First-principles data

monoclinic hafnium oxide, S_O-Mg_Hf, charge +1, spin 1/2, on the O site with 3 Hf at a mean 2.08 Å, about C1 symmetry, nucleus: O with 3 Hf at 2.06 to 2.16 Å, 2.57 Å from the atom with the most spin by r2SCAN on HSE06 geometries (remark: this charge is never the stable one; in a test radical the isotropic part was over 25% off the all-electron value) => isotropic hyperfine interaction with the oxygen-17 nucleus -30.8 MHz, ¹⁷O dipolar hyperfine coupling T (A∥ = a_iso + 2T) -15.2 MHz
alpha-alumina, Mg_Al-Hf_Al, charge +1, spin 1/2, about C1 symmetry, nucleus: O with 4 Al at 1.89 to 2.07 Å, 2.37 Å from the atom with the most spin by PBEsol on HSE06 geometries => isotropic hyperfine interaction with the oxygen-17 nucleus -20.7 MHz, ¹⁷O dipolar hyperfine coupling T (A∥ = a_iso + 2T) -42.7 MHz, ¹⁷O quadrupolar coupling constant C_Q -2.68 MHz, Voronoi spin population of the atom 0.267 electrons